Simulation summary

According to rev-vdW-DF2 on r²SCAN+rVV10 geometries, one NO molecule in SiO2 glass (at one cell's lowest site, centred 2.97 Å from the nearest atom of the undisturbed glass, closest contact N to O 2.87 Å) (remark: not checked against measurements; a learned potential made the glass; the search can miss sites where the gas takes an electron or reacts) has a gas insertion energy E_ins (w.r.t. the free gas, negative for binding) of -0.26 eV.